Calculated properties

| Compound | Space group | Theory | Remark | Result |
|---|---|---|---|---|
| MnAl<sub>8</sub>B<sub>18</sub> | #166 | r²SCAN | the magnetic order is undecided | largest atomic magnetic moment 3.45 Bohr magnetons; saturation magnetisation μ_0M_s 0.19 T; magnitude of the spin polarisation of the Fermi-level density of states 29 % |
| K8Os3Nb5O24 | I4/mmm | r²SCAN | - | bulk modulus B 201 GPa |